Computed values

In experiments on Ir (fcc, Fm-3m), the work function is 5.3 eV (polycrystal). r2SCAN+rVV10 on rescaled PBEsol geometries predicts that the (465) surface of Ir (space group Fm-3m) (unreconstructed, vicinal to (111)) (remark: not checked against measurements) has a WF of 5.41 eV.
Experiment gives Ru (hcp, P63/mmc) a work function of 4.52 eV (photoelectric). PBEsol predicts that a (01-14)-oriented Ru surface (space group P6_3/mmc) (unreconstructed (0001) vicinal) (remark: not checked against measurements) has a WF of 4.62 eV.
As measured, Cu (Fm-3m) has a work function of 4.8 eV (surface before alkali metal deposition). RPBE on rescaled PBEsol geometries gives a (354)-oriented Cu surface (space group Fm-3m) (unreconstructed (111) vicinal) (remark: not checked against measurements) a WF of 4.36 eV.